Calculated properties

Task: estimate the r²SCAN+U result for NiSrTeO6 (P312).
Answer: rms displacement of O along c at 298 K 0.092 Å and rms vibrational amplitude of oxygen in a direction perpendicular to c at 298 K 0.082 Å